DFT (r2SCAN) predicts that tetragonal C1 Hf2 N1(100) surface (P4/nmm) (d$_{slab}$ = 6.4 Å) has a work function φ of 3.21 eV.
DFT-PBEsol gives tetragonal K1 La1 Nb2 O6(100) surface (I$\bar{4}$2m) (d$_{slab}$ = 11.3 Å) a work function φ of 2.95 eV.
rev-vdW-DF2 gives tetragonal ordered Hf$_{0.5}$Zr$_{0.5}$TaSi(100) surface (I4mm) (d$_{slab}$ = 3.8 Å) a work function φ of 4.15 eV.
DFT (r2SCAN) gives the (100) surface of YNiZnSi2 (I-4m2) (7.8 Å film) a work function φ of 4.23 eV.
DFT-PBEsol gives the (001) surface of Cr4AlTe8 (F-43m) (5.5 Å film) a work function φ of 4.86 eV.
DFT-PBEsol gives rhombohedral Mg1 Rh4 Sb2 Y1(11$\bar{2}$0) surface (R$\bar{3}$m) (d$_{slab}$ = 11.1 Å) a work function φ of 3.95 eV.
DFT-PBEsol gives hexagonal In1 Mg2 N1(11$\bar{2}$0) surface (P6$_{3}$/mmc) (d$_{slab}$ = 4.8 Å) a work function φ of 4.09 eV.
vdW-DF2 predicts that cubic Cr1 Mn1 V2(110) surface (Fm$\bar{3}$m) (d$_{slab}$ = 6.1 Å) has a work function φ of 5.04 eV.
rVV10 predicts that a two-dimensional crystal of trigonal F1 Mn1 Se1 (P3m1) (1 layer thick) (remark: doubtful) has a work function φ of 5.23 eV.
hybrid DFT (HSE06) gives the (110) surface of Heusler NbCo2Al (Fm-3m) (6.3 Å film) (remark: doubtful) a work function φ of 4.41 eV.
r2SCAN+SOC predicts that rhombohedral Ir3 Pt1 Rh3(0001) surface (R$\bar{3}$) (d$_{slab}$ = 8.8 Å) has a work function φ of 5.38 eV.
r2SCAN+SOC predicts that orthorhombic Cu1 Te1 Y2(100) surface (Cmcm) (d$_{slab}$ = 8.1 Å) has a work function φ of 3.30 eV.
DFT (r2SCAN) gives a two-dimensional crystal of ordered MoSe$_{0.5}$Te$_{1.5}$ (remark: doubtful) a work function φ of 4.57 eV.
DFT (r2SCAN) predicts that orthorhombic C2 O1 Zr6(010) surface (Pnnm) (d$_{slab}$ = 8.5 Å) has a work function φ of 2.95 eV.
r2SCAN+rVV10 predicts that a two-dimensional crystal of hexagonal Nb1 S2 (P$\bar{6}$m2) (3-layer slab) has a work function φ of 6.28 eV.
DFT-PBEsol predicts that the (0001) surface of BaPb3 (R-3m) (14.3 Å film) has a work function φ of 3.21 eV.